We ran HSE06 hybrid DFT on GaAlN2 in Pmc21 and found that its theoretical Eg^dir is 4.38 eV.
When Li2Zn2Mo2O9 in P-3c1 is calculated with HSE06 hybrid DFT, the theoretical Eg^dir is 3.74 eV, the theoretical Eg^SOC is 3.73 eV, the crystallographic density Dx is 4.92 g cm⁻³ and the energy relative to competing phases is 67 meV atom⁻¹.
When AgIn3P2Se2 in P-4m2 is calculated with HSE06 hybrid DFT, the theoretical Eg^dir is 0.94 eV and the theoretical Eg^SOC is 0.89 eV.
When LuWO4 in P2/c is calculated with HSE06 hybrid DFT, the theoretical Eg^dir is 1.68 eV, the crystallographic density Dx is 9.91 g cm⁻³ and the energy relative to competing phases is 85 meV atom⁻¹.
We ran HSE06+D3 on Pb2Bi2Se5 (lead bismuth selenide) in P-3m1, No. 164 and found that its theoretical Eg^dir is 0.71 eV, its theoretical Eg^SOC is 0.00 eV, its crystallographic density Dx is 8.23 g cm⁻³ and its energy relative to competing phases is 3 meV atom⁻¹.
We ran HSE06 hybrid DFT on CrO(PO4) in P4/n, No. 85 and found that its theoretical Eg^dir is 3.41 eV.
When Tl2SiS3 in P-1, No. 2 is calculated with optB86b-vdW, the theoretical Eg^dir is 2.04 eV. In experiments on it, the band gap is 2.6 eV.
We ran HSE06 hybrid DFT on Bi3O4Cl in C2/c and found that its theoretical Eg^dir is 3.63 eV.
We ran HSE06 hybrid DFT on BaSi2O5 in Pnma and found that its theoretical Eg^dir is 6.77 eV and its theoretical Eg^SOC is 6.60 eV.
When LuAlO3 (lutetium aluminum oxide) in P6_3cm, No. 185 is calculated with r2SCAN meta-GGA, the theoretical Eg^dir is 4.45 eV.
We ran HSE06 hybrid DFT on Bi10Mo3O24 (bismuth molybdenum oxide) in C2, No. 5 and found that its theoretical Eg^dir is 3.82 eV and its theoretical Eg^SOC is 3.66 eV.
We ran HSE06 hybrid DFT on Hg2CdSe2S in Cmc2_1, No. 36 and found that its theoretical Eg^dir is 0.62 eV and its theoretical Eg^SOC is 0.54 eV.